Computed values

According to DFT (r2SCAN), Ni5AuZn6 in Pmmm (biaxially strained by +1% in the (100) plane) has a D(E) averaged from about 0.4 eV below to about 0.4 eV above EF of 0.327 states/eV per atom.